Simulation summary

According to LAK on r2SCAN geometries, an O atom (bonded to 1 Ga and 2 Zn; 3.64 Å from the defect) at interstitial H (charge -1; as a hydroxyl; nearest metals Ga at 2.4 Å, In at 2.6 Å, In at 2.6 Å, Zn at 3.0 Å and Ga at 3.2 Å) in a-InGaZnO₄ cooled at a rate of 270 × 10¹² K/s (remark: such values missed their lab check; a learned potential made the glass; it may ionize in a larger cell; metals trap two of the electrons, and in HSE06 such forms are almost never as stable as charge +1; includes a lasting rearrangement of the glass) has a NQCC C_Q for ¹⁷O of -4.07 MHz.